Computed values

Formula; Space group; Case; Functional; Remark; Result
Sn2Ni4YLa (11-20); P-6m2, No. 187; thickness t = 8.7 Å; PBEsol; -; WF 3.85 eV
L12 Ni3Ge; -; Be_Ni, 1-in-24 replacement; r²SCAN+rVV10; -; average DOS within approximately ±0.4 eV of the Fermi level 0.492 states/eV per atom
ordered Rb1.5Na0.5WO4; P-3m1, No. 164; P_O (2-fold site), 1-in-16 replacement; Hartree-Fock; -; calculated energy of the lowest unoccupied state relative to the highest occupied state 8.111 eV
K2NbRuO6; Fm-3m; neutral H interstitial, 40-atom cell; HSE06; doubtful: the cells may be in different spin or electronic states, so their differences needn't come from the stated change; average DOS within approximately ±0.4 eV of the Fermi level 0.254 states/eV per atom
Mg5Y3; Cmmm; -; HSE12s; -; average DOS within approximately ±0.4 eV of the Fermi level 0.670 states/eV per atom
cubic ScN; -; Rh_Sc, 1-in-27 replacement; r2SCAN; -; "lattice parameter a 4.485 Å; average distance from the dopant site to its 6 nearest neighbors 2.241 Å; relative change in mean atomic volume -0.838 %"
Nb5Cu; P2/m; -; HISS+SOC; -; average DOS within approximately ±0.4 eV of the Fermi level 0.811 states/eV per atom
Ga2Ti6O; Fm-3m, No. 225; -; MACE-MPA-0 (machine-learned potential); -; B_0 153 GPa
Rh4Co5; I4/mmm; (100) surface, 7.7 Å film; rMS-RPBEl; -; "average DOS within approximately ±0.2 eV of the Fermi level 1.078 states/eV per atom; spin polarization near the Fermi level -13.82 %; largest single-site spin moment (m_max) 2.067 Bohr magnetons"
Cd3ZnTe4; Pmc21; -; PBEsol; -; lowest zone-center optical phonon frequency (negative if imaginary) 22.44 1/cm
GaCuPdLa (11-20); R3m, No. 160; thickness t = 6.5 Å; HSE12s; doubtful: it includes the strain energy of another functional's geometry; surface energy 1.09 J m-2
In2Ga2SSe3; Pm; sheet, 1 layer; rev-vdW-DF2; doubtful; electron affinity 4.63 eV
Nb4Sr5O15; P-3m1, No. 164; -; PBEsol; -; m_h* (harmonic average over directions) 1.396 m0
Al2CuCo2 (110); I4/mmm, No. 139; thickness t = 8.0 Å; r2SCAN; doubtful; WF 4.66 eV
CuPd2Ni2; Cmcm, No. 63; -; BEEF-vdW; -; net magnetization 0.36 μ_B/atom
InGa5P2As4; Pmm2; neutral Ga-on-P antisite (site 2 of 2), 24-atom cell; PBEsol; doubtful; "net spin magnetisation per cell 0.219 Bohr magnetons; largest single-site spin moment (m_max) 0.037 Bohr magnetons"
Ba3SrBi4O10; Pmc21; -; r2SCAN; -; mean bond length at the Ba site for 6-fold coordination 2.722 Å
kesterite SnZnCu2Se4; -; Bi_Sn, 1-in-4 replacement; HSE06; doubtful: it includes the strain energy of another functional's geometry; energy of substitution 1.42 eV
Al4CoIr5 (110); P4/mmm, No. 123; thickness t = 8.4 Å; PBEsol; -; "mean nearest-neighbor separation 2.525 Å; slab thickness between the outermost nuclei 6.649 Å; shortest interatomic distance d_min 2.477 Å"
ThCsS2F (010); P21/m, No. 11; thickness t = 10.4 Å; PBEsol; -; surface energy 0.68 J m-2
NbAs2; C2/m, No. 12; Cu_As (8-fold site), 1-in-24 replacement; WC; -; calculated energy of the lowest unoccupied state relative to the highest occupied state 0.000 eV
VZnO3 (001); Pnma, No. 62; thickness t = 7.5 Å; HSEsol; -; largest single-site spin moment (m_max) 1.050 Bohr magnetons
Ga9ScY2; P4/mmm, No. 123; V_Ga^0 (site 1 of 4), supercell of 24 atoms; r²SCAN+SOC; -; average DOS within approximately ±0.4 eV of the Fermi level 0.361 states/eV per atom
NbZr4C2N3; R3m, No. 160; -; PBEsol+DMFT; -; "largest screened d-shell local moment in the paramagnetic phase 0.119 Bohr magnetons; maximum instantaneous local moment of a d shell 1.609 Bohr magnetons"